DFT results

HfRb2IBr5 (I4mm, #107), strained +2.25% in shear between [110] and [001]; HSE06 hybrid DFT; calculated E_gap 3.8 eV
Li2InAlSeS3 (P1), +1.6% biaxial strain in the (001) plane; HSE06 hybrid DFT (remark: without LO-TO splitting); highest Γ-point phonon frequency 432 cm^-1
In3Ru6TaZr2 (Cmmm, #65); r2SCAN meta-GGA; lowest zone-center optical phonon frequency (negative if imaginary) 107.2 cm^-1
rock-salt AlP (Fm-3m); optB88-vdW; D(E) averaged from about 0.2 eV below to about 0.2 eV above EF 0.352 states/eV per atom; average Fermi velocity 6.184 10⁵ m/s